DFT-LDA run on NiHfAs2 (P4/nmm) finished: E_form = -0.7 eV per atom
r2SCAN meta-GGA run on trigonal Pd13Tl9 (P-3m1), Pd_i (q = 0), simulation box of 44 atoms finished: near-Fermi-level density of states (DOS, window half-width ≈ 0.4 eV) = 0.351 states/eV per atom
DFT (PBEsol) run on orthorhombic MnVCrWO8 (Cmm2) finished: net spin moment = 0.7 μB per atom
SOGGA run on triclinic Ag6Ga4Al2Se5S7 (P1) (remark: doubtful: it includes the strain energy of another functional's geometry) finished: ΔH_mix relative to Ag3Ga2AlSe6 (I-4) and Ag3Ga2AlS6 (I-4) = 6.035 meV atom⁻¹
DFT (PBEsol) run on B2 ruthenium monoaluminide finished: near-Fermi-level density of states (DOS, window half-width ≈ 0.4 eV) = 0.761 states/eV per atom
r2SCAN meta-GGA run on tetragonal RuPt3(110) surface (P4/mmm), 9.7 Å thick film finished: surface energy per unit area = 2.4 J/m^2
HSE06 hybrid DFT run on orthorhombic RuNiGe4 (Fmmm), V_Ru (q = 0), simulation box of 24 atoms finished: near-Fermi-level density of states (DOS, window half-width ≈ 0.4 eV) = 0.307 states/eV per atom
rVV10 run on monoclinic Ti2Br4ICl (Pm) (remark: doubtful: the cell and its end members may not have kept one structure) finished: ΔH_mix relative to TiBr2I (Ama2) and TiBr2Cl (Ama2) = 0.204 meV atom⁻¹